First-principles data

According to PBEsol, tetragonal Na2Fe2OSe2 [No. 139] has a volume of 17 Å³/atom.

At the r2SCAN level, La_i (q = 0) in tetragonal LaMn4Al8 [No. 139] (calculated in a cell of 26 atoms) (remark: not the ground state; doubtful) shows a density of states within about 0.4 eV of the Fermi level of 0.506 states/eV per atom, a spin polarisation near the Fermi level of -26.16 %, a net spin moment of the cell of 21.96 μB and a largest spin moment on one atom of 3.253 μB.

According to HSE06, tetragonal CaAl2Se4 [No. 97] has a volume of 25 Å³/atom.

According to PBEsol, a (1 1 0) slab of tetragonal Ti4MnCo5 [No. 123] (8.3 Å thick layer) has a work function of 4.3 eV.

According to r2SCAN, a (0 1 0) slab of orthorhombic Ba3Sr2Pt [No. 71] (12.3 Å thick layer) has a surface energy of 0.4 J/m2.

At the PBEsol level, monoclinic Co2Pd2Ni5 [No. 12] shows a shortest distance between two atoms of 2.423 Å.

According to PBEsol+DMFT, a (1 0 0) slab of tetragonal ScFe4P2 [No. 136] (10.2 Å thick layer) has a largest lasting moment of a d shell in the paramagnet of 2.007 μB, a largest instantaneous moment of a d shell of 2.442 μB and a mass enhancement of the quasiparticles of 2.507.

According to PET-MAD-S 1.6 (machine-learned potential), N_C (q = 0) (site 2 of 2) in triclinic Ti8C3N5 [No. 2] (32-site supercell, all Δμ = 0 relative to the elemental phases) has a formation energy of -1.6 eV.

According to LDA, monoclinic K8Sc4In4PO15 [No. 8] has a largest spin moment on one atom of 0.365 μB.

According to HSE06, FeSn2 [I4/mcm] (remark: not the ground state) has a density of states within about 0.4 eV of the Fermi level of 0.302 states/eV per atom, a spin polarisation near the Fermi level of 0.66 % and a largest spin moment on one atom of 2.687 μB. Experimentally, it has an ordered moment of 1.6 μB (tetragonal, for Fe, neutron diffraction).

At the HSE06 level, a (0 0 1) slab of orthorhombic Ca2MgO3 [No. 71] (9.8 Å thick layer) shows an electron affinity of 1.0 eV.

At the PBEsol level, a sheet of Ca2MnI6 shows an electron affinity of 4.0 eV.